Calculated properties

gaseous VCl3(NMe2), name: trichloro(dimethylamido)vanadium by binary-encounter-Bethe (BEB) theory on G0W0 levels//ωB97X-D3(BJ) (remark: not checked against measurements) → total EI cross section (10 eV) 0.0380 Å², total EI cross section (12 eV) 0.481 Å², total EI cross section (15 eV) 3.14 Å², total EI cross section (20 eV) 8.17 Å², total EI cross section (30 eV) 15.2 Å², total EI cross section (50 eV) 20.8 Å²
gaseous FeI2, name: iron diiodide by binary-encounter-Bethe (BEB) theory on Hartree-Fock orbitals with an ωB97M-V threshold (remark: not checked against measurements; its ionization threshold is unsure) → total EI cross section (10 eV) 0.00721 Å²
gaseous Ge(SiH3)4, name: tetrakis(silyl)germane by binary-encounter-Bethe (BEB) theory on G0W0 levels//ωB97X-D3(BJ) (remark: not checked against measurements) → total EI cross section (10 eV) 0.0695 Å², total EI cross section (12 eV) 1.32 Å², total EI cross section (15 eV) 4.97 Å², total EI cross section (20 eV) 11.2 Å², total EI cross section (30 eV) 18.9 Å², total EI cross section (50 eV) 23.0 Å²
gaseous Pt(O2CH), name: (formato)platinum by binary-encounter-Bethe (BEB) theory on G0W0 levels//ωB97X-D3(BJ) (remark: not checked against measurements) → total EI cross section (10 eV) 0.235 Å², total EI cross section (12 eV) 1.14 Å², total EI cross section (15 eV) 2.84 Å², total EI cross section (20 eV) 5.50 Å², total EI cross section (30 eV) 9.15 Å², total EI cross section (50 eV) 12.2 Å²